DFT results

Formula & System & Method & Remark & ΔE(free molecule + empty glass → pre-reaction complex) [eV] \\
\hline
amorphous SiO2 with one OH group to six Si (modelled as Si36O75H6) & reaction Si-O + HBr → Si-Br + H-O of one molecule with one Si-O bond, at one 1.61 Å bond picked as typical, with the attacked Si bonded to 4 O, and the leaving O to 2 Si at an angle of 156° to the bond & PBE0-D3(BJ) on r2SCAN+rVV10 geometries & not checked against measurements; the glass is a bond-switching model & -0.07 \\
SiO₂ (amorphous, densified) & reaction Si-O + HCl → Si-Cl + H-O of one molecule with one Si-O bond, local geometry of one site selected for a low transition state: Si–O 1.65 Å, Si–O–Si 116°, 4 O nearest neighbours at the attacked Si, 2 Si at the leaving O & PBE0-D3(BJ) on r2SCAN+rVV10 geometries & not checked against measurements; the glass is a bond-switching model & -0.39 \\